First-principles data

Formula & Case & Method & Remark & E$_{a}$ (overall, without ZPE) [eV] \\
\hline
N diffusion in Ru toward the stepped (10$\bar{1}$5) surface & 1.0 N atoms/nm², from its most stable site up to 2.15 Å deep to that on the surface & r2SCAN+rVV10 on rescaled rev-vdW-DF2 geometries & the same calculation in rev-vdW-DF2 missed its lab check & 0.02 \\